- SbO2(OH) (P-1): r2SCAN+D4 bulk modulus B 55 GPa
- Zr2Si2SeS (P4mm): r2SCAN meta-GGA bulk modulus B 111 GPa
- Ti<sub>2</sub>CS (#194): r2SCAN meta-GGA bulk modulus B 189 GPa; vs measured: bulk modulus 140 GPa (hexagonal MAX phase, polycrystal, 298 K, sound velocities)
- ZnBe<sub>2</sub>S<sub>3</sub> (#169): r2SCAN meta-GGA bulk modulus B 90 GPa